formula & space group & system & functional & result \\
\hline
V3PdSb4 & Cmcm & double counting: fixed, bands: r2scan, kelvin: 600 & r2SCAN+DMFT at 600 K with a fixed double counting & magnetic ions' share of the states at the poorer edge of the gap by DMFT, taken as 0 if there is no gap or a wide band sets it 0.00 % \\
cubic TiMn & Pm$\bar{3}$m, no. 221 & double counting: fixed, bands: pbesol, kelvin: 600 & PBEsol+DMFT at 600 K with a fixed double counting & magnetic ions' share of the states at the poorer edge of the gap by DMFT, taken as 0 if there is no gap or a wide band sets it 0.00 % \\
orthorhombic AlVBO$_{4}$ & Pnma, no. 62 & double counting: following, bands: pbesol, kelvin: 600 & PBEsol+DMFT at 600 K & magnetic ions' share of the states at the poorer edge of the gap by DMFT, taken as 0 if there is no gap or a wide band sets it 85 % \\
trigonal Fe$_{2}$Co$_{3}$In & P$\bar{3}$m1, no. 164 & double counting: fixed, bands: pbesol, kelvin: 600 & PBEsol+DMFT at 600 K with a fixed double counting & magnetic ions' share of the states at the poorer edge of the gap by DMFT, taken as 0 if there is no gap or a wide band sets it 0.00 %; mean lasting moment of the Fe atoms by DMFT 2.58 μB \\
cubic Ti$_{3}$MoMn$_{4}$ & Im$\bar{3}$m, no. 229 & double counting: fixed, bands: pbesol, kelvin: 600 & PBEsol+DMFT at 600 K with a fixed double counting & magnetic ions' share of the states at the poorer edge of the gap by DMFT, taken as 0 if there is no gap or a wide band sets it 0.00 % \\
cubic CoFe$_{3}$N$_{4}$ & P$\bar{4}$3m, no. 215 & j: 1.1, double counting: following, bands: r2scan, kelvin: 600 & r2SCAN+DMFT at 600 K with J = 1.1 eV & magnetic ions' share of the states at the poorer edge of the gap by DMFT, taken as 0 if there is no gap or a wide band sets it 0.00 % \\
CaMn2Si2 & I4/mmm & double counting: fixed, kelvin: 600 & r2SCAN+DMFT at 600 K with a fixed double counting & magnetic ions' share of the states at the poorer edge of the gap by DMFT, taken as 0 if there is no gap or a wide band sets it 0.00 % \\
orthorhombic TiCrGe & Pnma, no. 62 & double counting: fixed, bands: pbesol, kelvin: 600 & PBEsol+DMFT at 600 K with a fixed double counting & magnetic ions' share of the states at the poorer edge of the gap by DMFT, taken as 0 if there is no gap or a wide band sets it 0.00 % \\